{"compound": "Pd5Cu10Sn3", "space_group": "I4mm", "method": "DFT (PBEsol)", "magnetic moment [μB/atom]": 0.00}